Simulation summary

formula  space group  case  functional  remark  result
an adatom of Hf on free-standing monolayer 2H-WSe2  -  -  r2SCAN+rVV10  the same atoms are lower as another defect; not checked against measurements  formation energy of the neutral defect relative to hcp Hf 4.90 eV
hexagonal La₂O₃  P3̄m1, No. 164  Al_La, charge state -1, total spin 1/2, point group approx. Cs  r2SCAN on HSE06 geometries  the cell is far too small for this state  N↑ − N↓ summed over all Al atoms 0.00 electrons; N↑ − N↓ summed over all La atoms 0.56 electrons; N↑ − N↓ summed over all O atoms 0.44 electrons
wurtzite GaN  P63mc  interstitial Ni, net spin 1 μB at charge +1 and 0 μB at charge 0  r2SCAN + one-dimensional multiphonon theory with HSE06 coupling  other routes probably dominate; such values missed their lab check badly, and real capture can be far faster  electron capture cross section by direct multiphonon emission at 300 K for the defect in charge state +1 1.3e-15 cm²
second transition state in the aqueous cleavage of the Si-O bond of Si(CH2NH2)(OH)2-OSiH3 (a cluster model of a low-k film or a silane's monolayer) by water  -  3 further explicit waters, in pure water, associative path; at this point: Si-O breaks  ωB97M-V/SMD//B3LYP-D4  -  Si–O(leaving group) Wiberg bond index 0.24; q_IAO(central Si) 1.79 e; leaving-oxygen IAO charge -1.05 e
TS2 (aqueous Si–Sn cleavage by HF₂⁻, Si(OH)₃-SnH₃ cluster model of SiGeSn)  -  3 further explicit waters, etchant at 1 mol/L, associative path; at this point: Si-Sn breaks  B3LYP-D4/C-PCM  -  Si(central)–Sn(leaving) bond length 3.069 Å; magnitude of the imaginary frequency ν‡ 87 cm-1
monoclinic HfO₂  -  Ti_Hf, neutral charge state  DFT (PBEsol)  -  smallest eigenvalue of the on-site force-constant matrix of Ti 16.7 eV/Å²; on-site force constant of Ti along the intermediate principal axis 18.3 eV/Å²; on-site IFC of Ti (stiffest axis) 19.6 eV/Å²
Si at the (11-21)[1-100] symmetric tilt grain boundary in hcp Ru  -  substituting for Ru 3.2 Å from the boundary plane, one solute atom per 0.84 nm²  DFT (r2SCAN)  this method missed its lab check  solute segregation energy, referenced to a substitutional site in bulk Ru (negative values favour segregation) -0.10 eV
bare Ag(111)  -  ordered monolayer of the carboxylic acid C13H26O2 (R-COOH → RCOO* + ½ H2, R = dodecyl), 4.63 molecules per nm², 1 per cell  rev-vdW-DF2  this kind of calculation missed its lab check; such tilts were far too large  tail-group tilt (from surface normal) 37 degrees
alpha-quartz SiO₂  -  (B_Si–Liᵢ) defect complex, charge 0, C1 but nearly C2 symmetry, local vibrational mode: the 2nd highest of 4, mostly of atoms other than the defect's B, in a phonon gap  HSE06 at r2SCAN's lattice  its lab check passed, but had no case like this  harmonic wavenumber ν̃ 976 cm-1
calcium-doped ZrO₂, antipolar orthorhombic phase (Pbca), 3.12% of cation sites doped, 1.56% of oxygen sites vacant as compensation  -  lattice-matched to the polar phase's (111) plane under +2% biaxial strain, own minimum-energy orientation, cation disorder from a single Zr₃₁CaO₆₃ SQS  r2SCAN+rVV10  -  average Bader charge per Ca atom 1.59 e; average Bader charge per Zr atom 2.69 e; average Bader charge per O atom -1.35 e
InGaZnO4  P2/m  Al on Ga's site next to a vacancy of Zn, Ga and Zn ordered in rows, charge -1, spin 1/2, about C1 symmetry, nucleus: Al with 5 O at 1.81 to 1.99 Å, part of the defect, 3.98 Å from the atom with the most spin  hybrid DFT (HSE06)  this charge is never the stable one; the isotropic part lacks core polarization  ²⁷Al principal hyperfine constant Aii (smallest in magnitude) 0.33 MHz; intermediate-magnitude principal component of A(²⁷Al) -0.44 MHz; largest-magnitude principal component of A(²⁷Al) -0.52 MHz
NH₂/NH-terminated amorphous Si₃N₄ (4.3 NH₂/nm², 4.3 NH/nm²)  -  reaction [C3H4F3S]* + MoO2Cl2 → Cl* + [C3H4F3S]MoO2Cl at a full inhibitor layer of CF3C2H4SH (bound by CF3C2H4SH + NH2* → C3H4SF3* + NH3; 3.4 per nm²), slab cell with a surface area of 1.16 nm²  rev-vdW-DF2//r2SCAN+rVV10  not checked against measurements; its edge-sharing tetrahedra may be unusually reactive; one patch of a glass that a learned potential made; the slab has a lower form  ΔE_rxn (separated reactants → adsorbed products) -0.57 eV; ΔE, separated reactants → separated products 0.26 eV
CO adsorbed on Ni-terminated δ-Ni2Si(100) (axes b < a < c)  -  -  optB88-vdW//rev-vdW-DF2  the same calculation in rev-vdW-DF2 missed its lab check  ΔE_ads (negative for stable adsorption) -1.78 eV; formation energy (gas-phase references: CH₄, H₂O, H₂) 0.85 eV
Si vacancy with added H near the interface of SiO2 on the polar faces of 4H-SiC  -  d = 3.2 Å into 4H-SiC, interface 1: SiO₂/Si-face 4H-SiC(0001)  hybrid DFT (HSE06)  one site in one model; the passivant doesn't stay bonded at the defect; the defect moves or rebonds away from this site; this method missed its lab check  Fermi level above the 4H-SiC VBM at which charge states +3 and +1 have equal formation energy 0.22 eV
Al₃O₃N in non-crystalline form  -  one He atom, lowest-energy site in one cell, centered 2.18 Å from the nearest atom of the pristine glass, shortest contact He–Al 2.20 Å  r2SCAN+rVV10  not checked against measurements; a learned potential made the glass  E_sol (vs. free gas, < 0 if bound) 0.34 eV; zero-point correction to the dissolution energy 0.06 eV
(021) twin boundary in C54 TiSi₂  -  axis convention a < b < c  PBEsol + Landauer transport  the same calculation in r2SCAN missed its lab check on pure metals' clean boundaries  RA 2.26 fΩ m²; average electron reflection coefficient 58.0 %; Landauer G/A 0.2570 ×10¹⁵ S/m²
the gas-phase reaction GaH2(OEt) → GaH2(OH) + C2H4  -  -  transition-state theory on ωB97M-V//PBE0-D3(BJ)  not checked against measurements  log10 of the HPL rate constant k∞ in s⁻¹ at 200 °C -15.8; log10 of the HPL rate constant k∞ in s⁻¹ at 300 °C -10.7; log10 of the HPL rate constant k∞ in s⁻¹ at 400 °C -7.1
the Σ83 (992)[1-10] symmetric tilt grain boundary in bcc Mo  -  -  DFT (PBEsol)  the same calculation in r2SCAN missed its lab check  GBE (grain boundary energy) 1.859 J/m2
aqueous equilibrium [Sc(H2O)7]³⁺ + F⁻ ⇌ [ScF(H2O)5]²⁺ + 2 H2O  -  -  r2SCAN-D4/SMD//B3LYP-D4 with 12 explicit outer waters  the same calculation in ωB97M-V/SMD missed its lab check; the method's mean absolute error on like measurements is 1.9 log units  log K for binding at 25 °C 5.7
zinc-blende InP  F-43m  Au on In's site  r2SCAN+rVV10 with HSE06 band edges  spin-orbit coupling matters here, and is left out; less sure for a partly filled d or f shell  (0/-) thermodynamic transition level above the valence band edge 0.55 eV; (0/-) thermodynamic transition level below the conduction band edge 0.86 eV; (-/2-) thermodynamic transition level above the valence band edge 0.97 eV; (-/2-) thermodynamic transition level below the conduction band edge 0.44 eV
tricarbonyl(1,3-cyclohexadiene)ruthenium adsorbed on bare β-Mo2N(001)  -  coverage 0.69 × 10¹⁴ cm⁻², molecular state  r2SCAN+rVV10  the surface is metastable, as it has a lower form; at best metastable, as a reacted form is lower in r2SCAN+rVV10  adsorbate net charge from Bader analysis -2.19 e; adsorption-induced work function change -0.06 eV
gas-phase oxygen atom transfer (OAT) reaction of Ni(CO)₃ with N₂O forming NiO(CO)₃ and N₂  -  -  PBE0-D3(BJ)//ωB97X-D3(BJ)  the same calculation in ωB97M-V missed its lab check on activation energies; a far lower saddle may exist  enthalpic barrier at 298 K from infinitely separated reactants along the triplet reaction path 199.9 kJ/mol
the aqueous reaction Br2 + Ga(OH)2(PH2)(H2O) → PH2Br + GaBr(OH)2(H2O)  -  undissociated molecules at 1 mol/L in pure water, no explicit solvent  LC-ωPBE-D3(BJ)/SMD//B3LYP-D4  checked against only a few measurements  ΔrG(25 °C) -206.8 kJ/mol
gas-phase reaction SiH3(NEt2) → SiH4 + EtN=CHMe  -  -  CCSD(T)//PBE0-D3(BJ)  not checked against measurements  enthalpy of activation, ΔH‡, at T = 298 K for one step 303.1 kJ/mol
amorphous In-Ga-Zn oxide (In:Ga:Zn = 3:1:2)  -  In atom (with a share of the trapped electrons; neighbours O at 2.08, 2.11, 2.24 and 2.27 Å; nearest metal In at 2.81 Å; 5.21 Å from the defect) at interstitial H (charge -1; as a hydroxyl; nearest metals In at 2.6 Å, In at 2.6 Å, Ga at 2.7 Å, Zn at 2.8 Å and In at 3.1 Å)  DFT (r2SCAN)  such values missed their lab check, which had only other elements; a learned potential made the glass; it may ionize in a larger cell; metals trap two of the electrons, and in HSE06 such forms are almost never as stable as charge +1  quadrupole coupling constant C_Q of ¹¹⁵In 297 MHz; electric-field-gradient (EFG) asymmetry η 0.69
Si(100)-(2×1):H with one H per dimer atom  -  reaction Si-H* + Mo(PhEt)2 → Si-Mo(PhEt)(PhEt·H)* (Mo(PhEt)2 = bis(ethylbenzene)molybdenum), 1.18 nm² supercell, gas pressure 10 Pa  transition-state theory on r2SCAN+rVV10  this method missed its lab check on sticking probabilities; a lower path may exist; a structure isn't fully relaxed; an electron probably moves on adsorption; crowded by its periodic images; the saddle may be that of another motion  log10 of the site-normalized forward reaction rate in s⁻¹ at 250 °C, treating the reaction as irreversible -9.3
V₄P₃  Cmcm, No. 63  -  optB88-vdW//rev-vdW-DF2  not checked against measurements  free energy of formation from the elements (solid V + black phosphorus) at 200 °C, harmonic approximation -0.792 eV/atom; free energy of formation from the elements (solid V + black phosphorus) at 300 °C, harmonic approximation -0.784 eV/atom; free energy of formation from the elements (solid V + black phosphorus) at 400 °C, harmonic approximation -0.776 eV/atom
yttrium–mercury neutral-atom pair in isolation  -  lowest electronic state found, relative to the separated-atom limit  scalar-relativistic r2SCAN  not checked against measurements  interaction potential at an internuclear distance of 1.4 Å 50.26 eV; interaction potential at an internuclear distance of 1.5 Å 34.25 eV; interaction potential at an internuclear distance of 1.6 Å 23.54 eV; interaction potential at an internuclear distance of 1.8 Å 11.23 eV; interaction potential at an internuclear distance of 2 Å 5.251 eV; interaction potential at an internuclear distance of 2.2 Å 2.292 eV
V_O defect in the interface region of a-SiO₂ on a-InGaZnO₄, interface model 2  -  3.4 Å into the amorphous InGaZnO4 from interface 2, total charge +1, reaction: H in the O vacancy → the vacancy + H on a nearby anion  DFT (r2SCAN)  one path at one site in one model; an end point may not be fully relaxed; not checked against measurements  ETS − EIS 1.28 eV; Ea,rev 1.13 eV; reaction energy, ΔE 0.16 eV
diamond (C)  -  As_C, most stable configuration of each charge state  DD-r2SCAN  -  relaxation volume in charge state +1 with the Fermi level at the valence band maximum 10.9 Å³; relaxation volume (charge state +1, electron reservoir at the CBM) 11.8 Å³; sensitivity of the defect formation energy to biaxial tensile strain in the (001) plane, charge state +1, electron chemical potential at the VBM -569 meV/%; strain sensitivity of the charged-state formation energy at the VBM, q = +1, uniaxial tensile stress along [110], signed per unit tensile strain -282 meV/%
monoclinic ZrO₂  P2₁/c, No. 14  Fᵢ, M_tot = 2 μ_B at q = +1, M_tot = 1 μ_B at q = 0, metastable state at q = +1  DD-r2SCAN  the same atoms are lower as another defect; such values missed their lab check  vertical optical emission energy, conduction band to defect, charge +1 before capture 4.05 eV
m-Hf₀.₅Zr₀.₅O₂ (111) slab in vacuum (P21/c, 5 cation layers)  -  Hf and Zr on alternate atomic planes, top and bottom surfaces each with 4 × (2 F in place of one O) per 49 Å² cell  r2SCAN+rVV10  not checked against measurements  mean bond length of F bound to 3 cations (inside the film) 2.27 Å; mean Bader charge of F bound to 3 cations (inside the film) -0.80 e